DFT results

| crystal | space group | case | functional | result |
|---|---|---|---|---|
| LaMgPd2Hg | F222 | - | r²SCAN | lattice constant a 5.786 Å; unit-cell edge length b 5.775 Å; unit cell dimension c 12.94 Å; ρ 8.859 g/cm³; average nearest-neighbor distance 2.821 Å; La–neighbour distance averaged over the 8 closest atoms 3.184 Å |
| AlBSb2 | I-42d | - | HSE06 | enthalpy of formation 0.30 eV per atom |
| MgHgZnSe3 | P3m1 | In substitutional on Hg, 1 out of 4 | MVS | calculated widest gap in the density of states around EF 1.762 eV; calculated HOMO-LUMO gap 0.000 eV |
| (110)-oriented LaRhP surface | I41md | d_slab = 7.2 Å | HSEsol+SOC | DOS near EF (about ±0.2 eV) 0.324 states/eV per atom |
| BiSbSeTe2 | Cm | 2D form, layer count 1 | r²SCAN+D3(BJ) | hole effective mass (harmonic mean over directions) 0.445 m₀ |
| (100)-oriented Ce2Pd2Pb surface | P4/mbm | d_slab = 11.7 Å | r²SCAN | average nearest-neighbor distance 2.874 Å; film thickness (nucleus to nucleus) 10.15 Å; minimum distance between any two atoms 2.772 Å |
| IrRhNi2Al4 | R-3m | (11-20) surface, 8.3 Å film | vdW-DF2 | DOS near EF (about ±0.2 eV) 0.424 states/eV per atom |
| NbPd9Ag2 | P4/mmm | Au substitutional on Pd (site 1 of 4), 1 out of 18 | HSE06 | DOS near EF (about ±0.4 eV) 0.472 states/eV per atom |